[PBEsol] tetragonal CoNiCu2 (space group P4/mmm): lowest optical phonon frequency at Γ (imaginary shown as negative) = 190.5 1/cm
[PBEsol] cubic PbPd2Mn (space group Fm-3m), +1.2% biaxial strain in the (001) plane (remark: without LO-TO splitting): highest-frequency Γ mode without LO–TO splitting = 163 1/cm
[HSE06] hexagonal LaSiGe (space group P6/mmm): DOS within ~0.2 eV of EF = 0.543 states/eV per atom
[HSE06+D3(BJ)] rhombohedral GaIn3Se2S2 (space group R3m), +2% biaxial strain in the (0001) plane (remark: without LO-TO splitting): highest-frequency Γ mode without LO–TO splitting = 289 1/cm
[PET-OMAD-S (machine-learned potential)] orthorhombic AlGaN2 (space group Pmmn), +3% shear strain between [010] and [001]: κl,avg (300 K) = 14.12 W/(m K), isotopically pure lattice thermal conductivity κ_pure at 300 K, averaged over x, y and z = 14.18 W/(m K)
[HSE12s] tetragonal ZrSc4Mg (space group P4/mmm): calculated band gap Eg = 0.00 eV
[r2SCAN] trigonal Os3As2 (space group P-3m1): DOS within ~0.2 eV of EF = 0.667 states/eV per atom, Voigt–Reuss–Hill shear modulus = 73.72 GPa, Young's modulus (Voigt–Reuss–Hill average) = 200.6 GPa, single-crystal elastic constant C11 = 373.2 GPa, single-crystal elastic constant C12 = 232.1 GPa, single-crystal elastic constant C13 = 182.0 GPa
[PBEsol] hexagonal GaV4ZnC2 (space group P-6m2): lowest optical phonon frequency at Γ (imaginary shown as negative) = 97.84 1/cm, ρab (phonon-limited, 300 K) = 24.27 μΩ·cm, phonon-limited resistivity along the c axis at 300 K = 93.28 μΩ·cm, electron-phonon mass enhancement parameter λ = 0.240, electron mean free path (EMFP) at 300 K = 6.892 nm
[HSE06] orthorhombic TiZr3N4 (space group Pmm2) (remark: doubtful: it includes the strain energy of another functional's geometry): ΔEf = -1.74 eV atom⁻¹
[r2SCAN+D3(BJ)] orthorhombic CaCs2ICl3 (space group Immm): electron band mass = 0.46 m₀
[PBEsol] monoclinic Hg2CdS2Se (space group C2): volume = 23.6 Å^3/atom
[HISS+SOC] trigonal AlMo2TiN4 (space group P3m1): calculated band gap Eg = 0.00 eV